DFT results

TiMo3S6Se2, sheet, +2% biaxial strain in its plane
functional: HSE
remark: doubtful: the step to a band edge, which was taken from another method's bands, may not hold here
E_vac − E_CBM: 5.79 eV

W4S7Se (P3m1), +1% biaxial strain in the (0001) plane
functional: PET-MAD-S 1.6+D3(BJ) (machine-learned potential)
E(ε) − E(0): 3.555 meV per atom
direction-averaged in-plane stress σip (positive for tension): 3.106 GPa

Mg3S2Se (#164)
functional: LDA
volume: 17.8 Å³/atom

AlB2 (#191), +2.25% biaxial strain in the (10-10) plane
functional: rSCAN
remark: doubtful
electronic DOS in a window of about ±0.2 eV centered on the Fermi energy: 0.122 states/eV per atom

BaClI (#216)
functional: HSE06@PBE
theoretical E_gap: 5.62 eV

AgLiSb2F12 (R-3m)
functional: GGA-PBEsol
crystallographic density Dx: 3.518 g/cm^3
average nearest-neighbor distance: 1.947 angstrom
lattice constant a: 5.686 angstrom
cell parameter along the c axis: 29.65 angstrom
Ag-site bond length averaged over the 6 nearest neighbours: 2.362 angstrom

ZnSiN2 (#156), +1.5% biaxial strain in the (0001) plane
functional: GGA-PBEsol
E(ε) − E(0): 5.660 meV per atom
direction-averaged in-plane stress σip (positive for tension): 5.538 GPa

Cu2PbBaO4 (#38)
functional: MACE-MPA-0 (machine-learned potential)
E_f: -1.31 eV atom⁻¹

Sn3GeSi2N8 (#6), -1.2% biaxial strain in the (001) plane
functional: GGA-PBEsol
volume: 13.2 Å³/atom

TiSeTe, 2D form, on the lattice of HfSeTe
functional: GGA-PBEsol
remark: doubtful
electronic DOS in a window of about ±0.2 eV centered on the Fermi energy: 0.285 states/eV per atom

Nb2TaK3O9 (#8), +1% biaxial strain in the (100) plane
functional: GGA-PBEsol
lattice constant a: 5.622 angstrom
lattice parameter b: 5.714 angstrom
cell parameter along the c axis: 12.08 angstrom
crystallographic density Dx: 5.377 g/cm^3
average nearest-neighbor distance: 2.087 angstrom
smallest first-neighbour distance of oxygen: 1.903 angstrom

HfNi2Sb (P63/mmc), +1.5% biaxial strain in the (11-20) plane
functional: GGA-PBE
ε⊥ (normal to the (11-20) plane): -1.486 %